Computed values

## amorphous InGaZnO4 (cooled at 3 K/ps), Zn atom (bonded to 3 O; to 4 O without the defect; 1.77 Å from the defect) at an O vacancy (charge 0; the missing O was bonded to 1 Ga and 3 Zn; nearest metals Ga at 1.6 Å, Zn at 1.8 Å, Zn at 1.8 Å, Zn at 3.1 Å and Ga at 3.4 Å)
r2SCAN results
remark: not checked against measurements; a learned potential made the glass; with the core hole its sign may differ
Zn 1s BE shift (initial state only) vs. mean Zn BE of the defect-free film: 1.03 eV
initial-state Zn 1s core-level binding energy shift relative to the same atom in the defect-free structure: 0.72 eV